Simulation summary

MgPo (F-43m) by r2SCAN → density 5.25 g/cm³, energy above competing phases -402 meV/atom, cohesive energy 2.72 eV/atom [experiment: MgPo (NiAs type, P63/mmc): density = 6.7 g/cm³ (calculated from lattice parameters)]
RbSb2Se4 (No. 2) by r²SCAN+rVV10 → density 5.12 g/cm³, energy above competing phases -15 meV/atom, cohesive energy 3.05 eV/atom
Tl2FePdCl6 (No. 139) by r²SCAN+U+rVV10 → density 5.29 g/cm³, energy above competing phases 66 meV/atom
Cu3N (Pm-3m) by r2SCAN → density 6.26 g/cm³, energy above competing phases 242 meV/atom, cohesive energy 3.88 eV/atom [experiment: density = 5.84 g/cm³ (D0_9)]
orthorhombic indium vanadate by PBE → density 4.49 g/cm³, cohesive energy 5.42 eV/atom [experiment: InVO4 (phase not stated): density = 4.61 g/cm³ (crystalline phase)]
TlSb4F13 (No. 82) by PBE → density 4.77 g/cm³, energy above competing phases -9 meV/atom, cohesive energy 3.83 eV/atom
MnFeRhCl6 (No. 34) by r²SCAN+rVV10 → density 3.80 g/cm³, cohesive energy 3.59 eV/atom
BeMnF4 (No. 62) by r²SCAN+U → density 3.17 g/cm³, energy above competing phases 31 meV/atom
KLa2NiO5 (No. 14) by r²SCAN+U → density 5.62 g/cm³, energy above competing phases 45 meV/atom
Ba2FePaO6 (No. 225) by r²SCAN+U → density 7.29 g/cm³, energy above competing phases -18 meV/atom
KLu(SO4)2 (C2) by r2SCAN → density 4.07 g/cm³, energy above competing phases 8 meV/atom, cohesive energy 5.02 eV/atom
KCoCl4 (No. 22) by r²SCAN+U → density 1.45 g/cm³, energy above competing phases 141 meV/atom